crystal & system & functional & remark & minimum harmonic wavenumber among the band's modes [cm-1] & ω$_{harm}$ (highest mode of the band) [cm-1] & vibrational wavenumber (harmonic, probing field normal to the surface) [cm-1] & harmonic wavenumber for an electric field parallel to the surface [cm-1] \\
\hline
α-cristobalite SiO2(101) with 4.9 single silanols per nm² & band of the O-H stretch of weakly hydrogen-bonded OH bonded to Si (3 modes per cell) at the reacting site after the step O-SiMe3* + SiCl4 → O-SiCl3* + SiMe3Cl (earlier: SiMe3(NMe2) binds at O-H and loses NMe2 as HNMe2), 1.6 nm² cell & r2SCAN+rVV10 & such values missed their lab check in r2SCAN+rVV10; the product may have lower forms & 3749 & 3772 & 3750 & 3761 \\